DFT results

compound; method; net spin moment [μB/atom]
antifluorite SnMg2; r²SCAN+rVV10; 0.0